DFT (r2SCAN) gives Hf6InPb (P-6m2) (remark: doubtful: the cell and its end members may not have kept one structure) an energy relative to the composition-weighted average of Hf3In and Hf3Pb in their P63/mmc forms of -7.152 meV atom⁻¹.